DFT results

formula	case	functional	remark	TS energy shift, covered minus clean surface, gas-referenced [eV]
reaction Ru(dmbd)(CO)3* → Ru(CH3C(CH2)C(CH2)CH2)(CO)3* + H* on Ru(10-15) precovered with 5.9 CO per nm²	1.69 nm² cell, dmbd: 2,3-dimethylbutadiene	r2SCAN+rVV10//rev-vdW-DF2	the same calculation in rev-vdW-DF2 missed its lab check on clean surfaces' barriers; the clean surface was searched harder than the layer	0.36